Compound & Space group & Functional & Remark & ΔH_mix relative to RbInPo (Cmcm) and RbInTe (Cmcm) [meV atom⁻¹] \\
\hline
Rb2In2PoTe & #2 & HSE06 & doubtful: it includes the strain energy of another functional's geometry & 1.776 \\